DFT results

## Zr6CoSn2 [P-62m], neutral vacant Zr site (13-fold site), 27-atom supercell, elemental reference states
PBEsol results
E_form: 2.65 eV

## MgYRh2SnSi [C2/m]
BEEF-vdW results
remark: doubtful: it includes the strain energy of another functional's geometry
E_form: -0.75 eV per atom